Computed values

When SrCu4Sn2 (space group I4/mcm, no. 140) is calculated with DFT (r2SCAN), the density of states at the Fermi energy including spin-orbit interaction is 0.29 per eV per atom.
When Ba3Rh4Sn16 (space group I4/mmm, no. 139) is calculated with DFT (r2SCAN), the density of states at the Fermi energy including spin-orbit interaction is 0.41 per eV per atom.
When Ti2TaNb5 (space group I4/mmm) is calculated with DFT (r2SCAN), the density of states at the Fermi energy including spin-orbit interaction is 1.34 per eV per atom and the cohesive energy per atom with spin-orbit coupling (SOC) is 6.03 eV per atom.
When Sr2Pd4Ga3Sb (space group P-4m2, no. 115) is calculated with DFT (r2SCAN), the density of states at the Fermi energy including spin-orbit interaction is 0.37 per eV per atom.
We ran DFT (r2SCAN) on Hf2PbC MAX phase and found that its density of states at the Fermi energy including spin-orbit interaction is 0.36 per eV per atom.
We ran DFT (r2SCAN) on Heusler LiAg2Sn and found that its density of states at the Fermi energy including spin-orbit interaction is 0.23 per eV per atom.
We ran r²SCAN+rVV10 on Ac2Ga2S (space group R-3m, no. 166) and found that its density of states at the Fermi energy including spin-orbit interaction is 0.36 per eV per atom.
When Sr2ScHfO6 (space group C2/m) is calculated with DFT (r2SCAN), the density of states at the Fermi energy including spin-orbit interaction is 0.65 per eV per atom.